Computed values

r2SCAN+U+rVV10 run on CoK2I4 [P21/m] finished: average Bader charge of K = 0.84 e, average Bader charge of Co = 0.88 e, average Bader charge of I = -0.64 e
r²SCAN run on MoLa3N5 [I4/mcm] finished: average Bader charge of La = 1.90 e, average Bader charge of Mo = 2.07 e, average Bader charge of N = -1.56 e
r²SCAN run on Pu2CuSrN4 [Cmcm] finished: average Bader charge of Sr = 1.49 e, average Bader charge of Cu = 0.56 e, average Bader charge of Pu = 2.01 e, average Bader charge of N = -1.52 e
r²SCAN run on Al16Rh3 [Ccce] finished: average Bader charge of Rh = -4.98 e, average Bader charge of Al = 0.93 e
r2SCAN+rVV10 run on Er2SmRb3S6 [C2/m] finished: average Bader charge of Rb = 0.80 e, average Bader charge of Sm = 1.96 e, average Bader charge of Er = 1.98 e, average Bader charge of S = -1.38 e
r²SCAN run on IrBaO4 [P-1] finished: average Bader charge of Ba = 1.67 e, average Bader charge of Ir = 2.17 e, average Bader charge of O = -0.96 e
r2SCAN+rVV10 run on Ta4OTe9I4 [C2/c] finished: average Bader charge of Ta = 1.50 e, average Bader charge of O = -1.36 e, average Bader charge of Te = -0.29 e, average Bader charge of I = -0.51 e
r2SCAN+rVV10 run on Ca2Sr2SbAsO [I4mm] finished: average Bader charge of Sr = 1.42 e, average Bader charge of Ca = 1.42 e, average Bader charge of Sb = -2.06 e, average Bader charge of As = -2.08 e, average Bader charge of O = -1.54 e
r2SCAN+U run on CoSO4 (cobalt(II) sulfate) [Pnma] finished: average Bader charge of Co = 1.52 e, average Bader charge of S = 4.10 e, average Bader charge of O = -1.41 e
r²SCAN run on PtTiSi [Pnma] finished: average Bader charge of Ti = 1.46 e, average Bader charge of Pt = -1.72 e, average Bader charge of Si = 0.26 e
r2SCAN+rVV10 run on YPo [Fm-3m] finished: average Bader charge of Y = 1.56 e, average Bader charge of Po = -1.56 e
r²SCAN run on ScNbO4 (scandium niobate) [C2/m] finished: average Bader charge of Sc = 2.13 e, average Bader charge of Nb = 2.86 e, average Bader charge of O = -1.25 e
r²SCAN run on CrYbSb3 [Pbcm] finished: average Bader charge of Yb = 1.41 e, average Bader charge of Cr = 0.67 e, average Bader charge of Sb = -0.69 e
r²SCAN run on IrAgBa2O6 [Fm-3m] finished: average Bader charge of Ag = 1.04 e, average Bader charge of Ba = 1.62 e, average Bader charge of Ir = 2.23 e, average Bader charge of O = -1.09 e
r²SCAN run on Mg5Tl2 [Ibam] finished: average Bader charge of Mg = 1.35 e, average Bader charge of Tl = -3.38 e
r2SCAN+U run on PdMnBi2O6 [R3] finished: average Bader charge of Bi = 1.94 e, average Bader charge of Mn = 1.67 e, average Bader charge of Pd = 1.37 e, average Bader charge of O = -1.15 e
r2SCAN+U+rVV10 run on Mn4Co2CaO12 [P1] finished: average Bader charge of Ca = 1.65 e, average Bader charge of Co = 1.49 e, average Bader charge of Mn = 1.98 e, average Bader charge of O = -1.05 e
r²SCAN run on Pd8SbSe2 [C2/m] finished: average Bader charge of Pd = -0.05 e, average Bader charge of Sb = 0.71 e, average Bader charge of Se = -0.16 e
r²SCAN run on La2IrZn16 [R3m] finished: average Bader charge of La = 1.42 e, average Bader charge of Ir = -1.17 e, average Bader charge of Zn = -0.10 e
r2SCAN+U+rVV10 run on Rb2WBr6 [C2/m] finished: average Bader charge of Rb = 0.87 e, average Bader charge of W = 1.84 e, average Bader charge of Br = -0.60 e
r²SCAN run on CrMn2 [P63/mmc] finished: average Bader charge of Cr = 0.41 e, average Bader charge of Mn = -0.21 e
r²SCAN run on hexagonal La(OH)3 [P63/m] finished: average Bader charge of La = 2.26 e, average Bader charge of O = -1.30 e, average Bader charge of H = 0.54 e
r²SCAN run on In9Ni4Sm11 [Cmmm] finished: average Bader charge of Sm = 1.27 e, average Bader charge of Ni = -1.21 e, average Bader charge of In = -1.01 e
r²SCAN run on La2Ni3GaSi4 [P-4m2] finished: average Bader charge of La = 1.48 e, average Bader charge of Ni = -0.65 e, average Bader charge of Ga = 0.00 e, average Bader charge of Si = -0.25 e
r²SCAN run on AlCu5Ge [P4/mmm] finished: average Bader charge of Cu = -0.28 e, average Bader charge of Al = 1.50 e, average Bader charge of Ge = -0.12 e
r²SCAN run on La9B3C6Br5 [Pmmn] finished: average Bader charge of La = 1.57 e, average Bader charge of B = 1.21 e, average Bader charge of C = -2.27 e, average Bader charge of Br = -0.82 e
r2SCAN+rVV10 run on C6H14F4N2O2Zr [P-1] finished: average Bader charge of N = -1.32 e, average Bader charge of H = 0.08 e, average Bader charge of Zr = 2.84 e, average Bader charge of C = 0.70 e, average Bader charge of O = -1.27 e, average Bader charge of F = -0.76 e
r²SCAN run on NbNiP8 [P-31c] finished: average Bader charge of Nb = 1.42 e, average Bader charge of Ni = 0.24 e, average Bader charge of P = -0.21 e
r²SCAN run on PdCo5Sc6 [Cmmm] finished: average Bader charge of Sc = 1.45 e, average Bader charge of Co = -1.40 e, average Bader charge of Pd = -1.75 e
r2SCAN+rVV10 run on Sn2MnBiTe5 [P21] finished: average Bader charge of Bi = 0.73 e, average Bader charge of Mn = 0.90 e, average Bader charge of Sn = 0.68 e, average Bader charge of Te = -0.60 e
r2SCAN+U+rVV10 run on FeTlNaCl5 [C2/c] finished: average Bader charge of Na = 0.88 e, average Bader charge of Tl = 0.78 e, average Bader charge of Fe = 1.62 e, average Bader charge of Cl = -0.66 e
r²SCAN run on IrMoTi2 [Fm-3m] finished: average Bader charge of Ti = 1.36 e, average Bader charge of Mo = -0.50 e, average Bader charge of Ir = -2.23 e